When Hf0.5Zr0.5O2, tetragonal, S.G. P42/nmc, cation sites 3.12% Sr and 3.12% W (stress-free, one quasi-random Hf15Zr15SrWO64 cell) is calculated with r2SCAN+rVV10, the mean Born effective charge of Sr is 2.57 e, the mean Born effective charge of Hf is 5.33 e, the mean Born effective charge of Zr is 5.39 e, the mean Born effective charge of W is 6.17 e and the mean Born effective charge of O is -2.65 e.